Computed values

Task: estimate the HSE06 result for Nb on Mo's site beside an adatom of H in free-standing monolayer 2H-MoTe2 (remark: the same atoms are lower as another defect; such sites, shapes and spins missed their lab check).
Answer: nearest-neighbor distance of the H atom (to Mo) in the -1 charge state 1.72 Å, height of the H atom above the outermost atomic plane (q = -1) 0.02 Å and Q_B(H) at q = -1 -0.22 e